DFT results

Task: estimate the N12-SX result for SrO4Cl2 in Ccce.
Answer: calculated minimum direct energy gap 4.582 eV

Task: estimate the r²SCAN result for SrSn3O4 in P-62c.
Answer: calculated minimum direct energy gap 2.003 eV

Q: What does HSE give for BaSr2CaTe4 in P2/m?
A: The calculated minimum direct energy gap is 2.378 eV.

Task: estimate the GGA-PBEsol result for LuInN2 in I41/amd.
Answer: calculated minimum direct energy gap 1.146 eV